* Cs2PaSc2Se6 (space group #12): r2SCAN+rVV10 K_0 34 GPa
* La2Pd3Sb (space group P63/mmc): r2SCAN meta-GGA Drude plasma frequency 2.10 eV, root mean square (RMS) electron velocity on the Fermi surface 4.00 ×10⁵ m/s, product of resistivity and mean free path 44.9 ×10⁻¹⁶ Ω m², ħω_p,min 0.50 eV, largest principal value of ω_p 2.55 eV, product of bulk resistivity and mean free path (ρ_0λ) along the optimal axis 30.8 ×10⁻¹⁶ Ω m²
* Au2NiSr8 (space group #12): r2SCAN meta-GGA Sr 4d projected DOS at the Fermi level (states/eV per Sr atom) 0.63, Ni 3d projected DOS at the Fermi level (states/eV per Ni atom) 0.17, Au 5d projected DOS at the Fermi level (states/eV per Au atom) 0.030
* C4H10CaN2O5 (space group P-1): r2SCAN+rVV10 formation energy from the elements -0.91 eV atom⁻¹
* ScPd5Ag2 (space group I4/mmm): r2SCAN meta-GGA CIELAB lightness L* 80, CIELAB red-green coordinate a* 2, yellowness (b*) -1, CIE 1976 a,b chroma 3
* MoS5SeTa2 (space group #8): r2SCAN+rVV10 C44 12.1 GPa, C55 13.4 GPa, C66 72.2 GPa, C15 -3.3 GPa, C25 3.6 GPa, C35 -0.4 GPa
* LaIr2Sn2 (space group P4/nmm): r2SCAN meta-GGA ρλ along the worst axis 46.8 ×10⁻¹⁶ Ω m²
* YPd9Ag2 (space group P4/mmm): r2SCAN meta-GGA width of the hyperbolic region 0.00 eV, mean ε2 over 800–2500 nm (interband only, no Drude term) 47
* Au3Ca4Ge (space group #25): r2SCAN meta-GGA C44 23.4 GPa, C55 14.7 GPa, C66 36.1 GPa
* Cs2N4NiO12 (space group #2): r2SCAN+U shifted to the HSE06 gap energy at which direct absorption first reaches 1 per micrometre 5.45 eV, calculated absorption onset energy minus bandgap 0.45 eV, energy at which direct absorption first reaches 10 per micrometre 5.82 eV, optical absorption coefficient for vertical transitions at a wavelength of 589 nm 0.00 per μm, theoretical maximum power conversion efficiency of a 0.5 μm thick solar cell from direct absorption 0.0 %
* AuCu3Hf2 (space group #99): r2SCAN meta-GGA CIELAB lightness L* 77, CIELAB red-green coordinate a* -1, yellowness (b*) 3, CIE 1976 a,b chroma 3
* HK3Se (space group #221): r2SCAN+rVV10 calculated bandgap 3.58 eV
* Au3Ga4InSr2 (space group #115): r2SCAN meta-GGA interband imaginary permittivity ε″ at 3 eV 8.4, interband imaginary permittivity ε″ at 5 eV 5.6
* Ni3Pt2 (space group #6): r2SCAN meta-GGA C44 103 GPa, C55 68.2 GPa, C66 91.5 GPa, C15 -7.5 GPa, C25 -14.6 GPa, C35 44.1 GPa
* Li2SSe3Tl2 (space group #5): r2SCAN+rVV10 energy offset between the first and second valence bands 0.03 eV
* Ni14CuIn (space group Amm2): r2SCAN meta-GGA nearest-neighbour Ni–Ni distance 2.43 angstrom, shortest Ni–Cu bond length 2.49 angstrom, shortest Ni–In bond length 2.50 angstrom